DFT results

Al2PAs (R3m) by PBEsol → lowest optical phonon at the zone centre (negative if imaginary) 85.95 cm⁻¹
fluorite-type PtSn2 (Fm-3m, No. 225) by PBEsol → density of states within about 0.2 eV of the Fermi level 0.338 states/eV per atom, mean Fermi velocity 9.043 10⁵ m/s, shear modulus (Hill average) 27.32 GPa, Young's modulus (Hill average) 75.58 GPa, elastic constant C11 152.0 GPa, elastic constant C12 85.94 GPa
MnPdOSe (Cm, No. 8) by PBEsol → net magnetic moment 0.0 μB/atom
platinum nickel silicide PtNiSi (P3m1, No. 156) by LDA → density of states within about 0.2 eV of the Fermi level 0.391 states/eV per atom
ZrSi2O6 (C222, No. 21) by rigid-ion Morse (force field) → volume 18 Å³/atom
Ba3Ru2O7 (I4/mmm) by PBEsol (remark: doubtful) → lattice constant a 3.949 Å, shortest distance from O to its first shell of neighbours 1.975 Å, longest distance from O to its first shell of neighbours 2.045 Å
wurtzite magnesia by PBE+D3(BJ)-ATM → mean electronic relative permittivity 3.030, long-wavelength refractive index (mean over directions) 1.741, birefringence (extraordinary less ordinary index) 0.027; vs measured: MgO (Fm-3m): refractive index = 1.736 (mean index); MgO (NaCl type, Fm-3m): electronic permittivity = 2.95 (infrared reflectivity oscillator fit)
ScGaAl2N4 (Pm) by revPBE (remark: doubtful: it includes the strain energy of another functional's geometry) → formation energy -1.0 eV/atom